RbPN2 in R-3m / DFT (PBE) / formation energy: 0.28 eV per atom
Fe2La7Sr2N9 in I4/mmm / DFT (r2SCAN) / formation energy: -1.23 eV per atom
TiVNi in Cmcm / DFT (r2SCAN) / formation energy: -0.22 eV per atom
Co2V3O8H3 in R3 / DFT (r2SCAN) / formation energy: -1.79 eV per atom
SrCu2Sb2 in P4/nmm / DFT (PBE) / formation energy: -0.44 eV per atom
Gd2MgSe4 in I-42d / DFT (r2SCAN) / formation energy: -1.91 eV per atom
AlFeBaO4 in P63 / r2SCAN+U+rVV10 / formation energy: -2.72 eV per atom
ThK3F7 in P4/mbm / DFT (r2SCAN) / formation energy: -3.53 eV per atom
Mn3Cu2Te4 in P-42m / r2SCAN+rVV10 / formation energy: -0.32 eV per atom
FeSrSiO4 in I-4 / r2SCAN+rVV10 / formation energy: -2.67 eV per atom
PdTh6Ge2 in I4/mcm / DFT (r2SCAN) / formation energy: -0.54 eV per atom
NaBiO3 (sodium bismuthate(V)) in Pnma / DFT (r2SCAN) / formation energy: -1.24 eV per atom
LaCoGe in I41md / DFT (PBE) / formation energy: -0.55 eV per atom
TaHfCsO5 in P21/m / DFT (r2SCAN) / formation energy: -3.18 eV per atom
Ir5TaLu2Si2 in P4/mbm / DFT (PBE) / formation energy: -0.88 eV per atom
Fe2SiS4 in Fd-3m, no spin / DFT (r2SCAN) / formation energy: -0.39 eV per atom
Co2As (dicobalt arsenide) in P-62m / DFT (r2SCAN) / formation energy: -0.01 eV per atom [measured: Co2As (phase not stated): formation enthalpy -39.7 kJ/mol (298.15 K)]
NpRa2KO6 in I4/m / DFT (r2SCAN) / formation energy: -2.82 eV per atom
Mn2CeGe2N in P4/mmm / DFT (r2SCAN) / formation energy: -0.67 eV per atom
cubic dititanium carbide / DFT (PBE) / formation energy: -0.66 eV per atom
CoRbO2 in P4/nmm / r2SCAN+U / formation energy: -1.38 eV per atom
MnCuKTe2 in P4/nmm / DFT (r2SCAN) / formation energy: -0.63 eV per atom
LiBSe2 in I-42d / DFT (PBE) / formation energy: -0.56 eV per atom
Cs2SnO3 (cesium stannate) in Cmc21 / r2SCAN+rVV10 / formation energy: -1.73 eV per atom
Ra4BiAsO in P4/nmm / DFT (r2SCAN) / formation energy: -1.57 eV per atom
MoUB4 in Cmmm, NSP calculation / DFT (r2SCAN) / formation energy: -0.54 eV per atom
ZnBeIr2 in P4/mmm / DFT (r2SCAN) / formation energy: -0.35 eV per atom
Fe3ZnH in Pm-3m / DFT (r2SCAN) / formation energy: -0.02 eV per atom
Ni3Na2O6 in C2/m / DFT (r2SCAN) / formation energy: -1.32 eV per atom
FeLu2O5 in C2/c / r2SCAN+U / formation energy: -2.91 eV per atom
As2Se2S in Cm / HSE06+D3 / formation energy: -0.09 eV per atom
LaBe2H7 in P1 / DFT (r2SCAN) / formation energy: -0.30 eV per atom